Simulation summary

180-degree domain wall lying in (010) in ferroelectric Pca21 ZrO2, same tetragonal pattern in both domains, no polar-layer offset, +1.5% strain along a and 0% along b, both perpendicular to the polarization
functional: PBEsol
remark: not checked against measurements
domain-wall energy: 296.8 mJ/m²
Em of the whole wall for one step, with O retained in its cation tetrahedron: 20.9 mJ/m²
polarization change across the domain wall, O staying in its cation tetrahedron: 103.1 μC/cm²

the 180° domain wall on (010) in polar orthorhombic (Pca21) HfO2, with the tetragonal pattern reversed and the polar layers in register, which is locally Pbca, at -3% biaxial strain across the polar axis
functional: PBEsol
remark: not checked against measurements
domain-wall energy: -88.7 mJ/m²
Em of the whole wall for one step, with O retained in its cation tetrahedron: 435.2 mJ/m²
polarization change across the domain wall, O staying in its cation tetrahedron: 127.2 μC/cm²